{"compound": "orthorhombic Ta2NbC3", "space_group": "Immm", "method": "MACE-MPA-0 (machine-learned potential)", "shear modulus (Hill average) [GPa]": 206.1, "Young's modulus (Hill average) [GPa]": 521.0, "Poisson's ratio (Hill average)": 0.264, "longitudinal speed of sound in a polycrystal [km/s]": 7.307, "transverse speed of sound in a polycrystal [km/s]": 4.136, "elastic Debye temperature [K]": 610.6}
{"compound": "CoAg2Al3", "space_group": "P3m1", "system": "-2% uniaxial strain along [1-100]", "method": "EAM (force field)", "remark": "doubtful: it relaxed to a cell whose proportions differ from the given one's by over 8%", "energy relative to the unstrained cell [meV/atom]": 2.398, "uniaxial stress, positive in tension [GPa]": -2.425}
{"compound": "trigonal Al2Mo", "space_group": "P-3m1", "method": "DFT-PBEsol", "volume [Å³ per atom]": 14.9}
{"compound": "tetragonal Hf4Mn4P7", "space_group": "I4/mmm", "method": "DFT-PBE", "formation energy [eV per atom]": -0.83}